Computed values

monoclinic terbium metaborate (TbB3O6) (C2/c, #15) by r2SCAN+rVV10 → formation enthalpy -3.0 eV atom⁻¹
monoclinic Rh2Ga9 (Pc, #7) by r2SCAN → formation enthalpy -0.3 eV atom⁻¹
monoclinic Sr2ThS3 (C2/m, #12) by PBEsol → formation enthalpy -2.0 eV atom⁻¹
rhombohedral Ra3Pt2 (R-3m, #166) by r2SCAN → formation enthalpy -0.7 eV atom⁻¹
tetragonal Ag2GaSe2I (I-4m2, #119) by r2SCAN+rVV10 → formation enthalpy -0.4 eV atom⁻¹
Sm2OSF2 (P63/m) by r2SCAN → formation enthalpy -3.8 eV atom⁻¹
tetragonal LaCd2Si2 (I4/mmm, #139) by r2SCAN → formation enthalpy -0.1 eV atom⁻¹
tetragonal CsLi2PS4 (I-42m, #121) by r2SCAN → formation enthalpy -1.1 eV atom⁻¹
La2YAu2 (P4/mbm) by r2SCAN → formation enthalpy -0.7 eV atom⁻¹
tetragonal sodium tetrafluoroaurate(III) (NaAuF4) (P4/mbm, #127) by r2SCAN → formation enthalpy -1.9 eV atom⁻¹
tetragonal LaOs2GeSi (P4/nmm, #129) by r2SCAN+rVV10 → formation enthalpy -0.6 eV atom⁻¹
orthorhombic Tl2BiF5 (Fmm2, #42) by vdW-DF-cx → formation enthalpy -2.1 eV atom⁻¹